At the HSE level, CsK2H6N3 (Cm) shows a mean distance from Cs to its 14 nearest neighbours of 3.222 Å and a mean distance from K to its 14 nearest neighbours of 3.024 Å. According to r²SCAN, KCdClBr2 (P2_1/m) has a density of 3.730 g/cm³, a mean distance to the nearest neighbour of 2.733 Å, a lattice constant a of 8.609 Å, a lattice constant b of 4.221 Å, a lattice constant c of 8.631 Å and a β of the conventional cell of 100.1 °. At the GGA-PBEsol level, MgZrSiO5 (Cc) shows a calculated band gap of 4.3 eV. At the HSE level, K2TlCl3 (Immm) (under biaxial strain of +0.5% in the (100) plane) shows a volume of 33 Å³ per atom.